DFT results

[r2SCAN meta-GGA] Co2IrAg (Pmm2): magnetic moment per atom = 1.19 Bohr magnetons per atom
[DFT (PBE)] HfNbTi2Si4 (Pmmm) (remark: doubtful: it includes the strain energy of another functional's geometry): ΔH_f = -0.45 eV atom⁻¹
[PBE+D3(BJ)] VSn2S3Se3 (P3m1), -2% biaxial strain in the (0001) plane: magnetic moment per atom = 0.11 Bohr magnetons per atom
[DFT (PBEsol)] VMnAs (P4/nmm): density of states within about 0.2 eV of the Fermi energy = 1.134 states/eV per atom, spin polarisation near the Fermi level = 0.10 %, largest on-site spin moment = 2.299 Bohr magnetons
[r2SCAN meta-GGA] InGaAl2N4 (P-6m2), at 6 GPa: m_h* (harmonic average over directions) = 0.597 m0
[DFT (PBEsol)] Fe2Co3Au3 (Pmmm), at 16 GPa: magnetic moment per atom = 1.34 Bohr magnetons per atom
[DFT (PBE)] mercuric sulfide (P3_221): D_calc = 6.888 g/cm3, average nearest-neighbor distance ⟨d_NN⟩ = 2.382 Å, unit-cell parameter c = 9.765 Å, S-site bond length averaged over the 2 nearest neighbours = 2.382 Å [lab value: density 8.1 g/cm³ (trigonal, red, 293 K), a = 4.16, c = 9.54 Å (cinnabar)]
[WC] In2AlP2Sb (Imm2), -3% biaxial strain in the (001) plane: energy relative to the unstrained structure = 13.68 meV/atom, mean in-plane stress σ_∥ (positive = tensile) = -2.821 GPa
[DFT (PBE)] Ni3Cu3Sn2 (R-3m), at 4 GPa: relative change in volume ΔV/V_0 = -2.678 %
[DFT (PBE)] Nb2FeB2 (Pmc2_1): ΔH_f = -0.61 eV atom⁻¹
[r2SCAN meta-GGA] MnCoNi6 (P4/mmm), -1.5% uniaxial strain along [001]: magnetic moment per atom = 1.27 Bohr magnetons per atom
[PBE+D3(BJ)] Ga2NP (P-6m2): ΔH_f = 0.43 eV atom⁻¹
[DFT-LDA] ordered Sn0.1Si0.4Ge0.5 (I-4m2) (remark: doubtful: the gap is so narrow that the bands may be inverted): electron effective mass = 0.28 m0
[DFT (PBEsol)] ScRuB (P-62m): calculated E_g = 0.00 eV
[DFT (PBE)] L12 Ni3Pt (Pm-3m): density of states within about 0.2 eV of the Fermi energy = 1.573 states/eV per atom, spin polarisation near the Fermi level = -65.70 %, largest on-site spin moment = 0.723 Bohr magnetons
[DFT (PBEsol)] Pt3PdSi4 (Pm), +1.5% uniaxial strain along [100], other dimensions held: density of states within about 0.2 eV of the Fermi energy = 0.241 states/eV per atom, energy relative to the unstrained structure = 2.780 meV/atom, uniaxial stress σ (positive in tension) = 3.960 GPa